Computed values

Ba3(BO3)As (space group P63/mmc), As vacancy by r²SCAN with HSE06 band edges (remark: further charges may be stable) -> charge-state transition level (2+/1+) referenced to the VBM 0.85 eV, charge-state transition level (2+/1+) under the CBM 1.45 eV, charge-state transition level (1+/0) referenced to the VBM 2.23 eV, charge-state transition level (1+/0) under the CBM 0.06 eV
wurtzite AlN (space group P63mc), interstitial Cr, in the growth that favours it most by r²SCAN with HSE06 band edges -> E_form (EF at midgap) 6.43 eV